| Formula | Symmetry | Functional | G-modulus [GPa] | Young's modulus (Y) [GPa] | Poisson's ratio σ | Mass per unit volume [g/cm^3] | Hydrostatic bulk modulus [GPa] | A_U |
|---|---|---|---|---|---|---|---|---|
| CsRbSnS3 | C2/m | r2SCAN+rVV10 | 7.2 | 19.0 | 0.33 | 3.55 | 18.1 | 4.2 |
| orthorhombic La3HfAs4 | Cmmm, No. 65 | r2SCAN+rVV10 | 51.5 | 128 | 0.25 | 7.04 | 84.7 | 1.0 |
| CaPdAu6 | P4/mmm | r²SCAN | 13.7 | 39.7 | 0.44 | 15.2 | 119 | 1.9 |
| sillimanite-type LiZn(SO4)F | - | r²SCAN | 30.9 | 82.6 | 0.34 | 3.59 | 80.9 | 1.7 |